{"formula": "TaN", "sg": "P-62m", "case": "Cl trapped at a vacancy of N, Cl next to 5 Ta and 4 N, including the vacancy's formation, Cl taken from Cl2 gas, removed N referred to the pure element", "xc": "PBEsol on rescaled r2SCAN geometries", "remark": "not checked against measurements", "heat of solution without zero-point correction [eV]": 6.51, "heat of solution with the ZPE correction calculated in r2SCAN [eV]": 6.57}
{"formula": "amorphous Cu50Ta50 with one added W atom", "case": "initially placed in the largest voids and relaxed, averaged over sites", "xc": "RPBE on r2SCAN geometries", "remark": "not checked against measurements; a learned potential made the glass", "solution energy referenced to bulk W [eV]": 1.23, "E_sol at the TS of the minimum-barrier hop (vs. bulk W) [eV]": 2.39}
{"formula": "amorphous HfSiO4 with one added Cu atom", "case": "charge -1, Fermi level at the gap centre, ⟨lowest-energy site⟩ averaged over the simulation cells", "xc": "r2SCAN", "remark": "not checked against measurements; a learned potential made the glass", "solution energy referenced to bulk Cu [eV]": 3.11, "solution energy relative to a free copper atom [eV]": -0.78}
{"formula": "NiAl", "sg": "Pm-3m, cubic", "case": "gallium substituting for nickel (Ga(Ni)), chemical potentials bounded by the elemental phases or spontaneous vacancy formation, competing compounds not considered", "xc": "RPBE on r2SCAN geometries", "remark": "not checked against measurements", "heat of solution of bulk gallium at the Ni-rich limit [eV]": 1.77, "heat of solution of bulk gallium at the Al-rich limit [eV]": 0.73}